DFT results

crystal, space group, theory, rigidity modulus [GPa], Young's modulus E [GPa], transverse contraction ratio, D_calc [g cm⁻³], bulk modulus [GPa], A^U, lab value
LaPtGa2Ge, I4mm, r2SCAN, 46.1, 119, 0.29, 9.00, 96.8, 0.04, -
BaMnSnF6, P3, r2SCAN+U, 22.6, 58.9, 0.31, 5.05, 49.2, 0.29, -
Mg6ZnGa5, Cmmm, r2SCAN, 27.4, 70.7, 0.29, 4.25, 55.4, 0.17, -
SrGa2Se2S2, Cccm, r2SCAN+rVV10, 24.4, 60.6, 0.24, 4.26, 38.0, 0.46, -
Pt2HfIn, P63/mmc, r2SCAN, 49.4, 136, 0.38, 15.3, 184, 1.0, -
LaYIn2, Pmmm, r2SCAN, 29.6, 75.4, 0.27, 6.65, 54.7, 1.3, -
Hf3Ti3In2, Pmmm, r2SCAN, 54.3, 138, 0.27, 9.44, 101, 1.4, -
Cu4Zn3Al, I4/mmm, r2SCAN, 47.4, 127, 0.34, 7.90, 135, 8.1, -
CaGeF6, R-3, r2SCAN, 18.0, 36.1, 0.00, 3.28, 8.5, 7.9, -
KNd(SO4)2, P2_1/c, r2SCAN, 27.1, 67.5, 0.24, 3.79, 42.0, 0.58, "KNd(SO4)2 (triclinic, P-1): density = 3.7 g/cm³ (pycnometry)"
YBiV2O8, I-4m2, r2SCAN, 44.8, 121, 0.35, 5.29, 128, 3.1, -
MoCr2Ir5, Fmm2, r2SCAN, 165, 417, 0.26, 17.2, 294, 0.24, -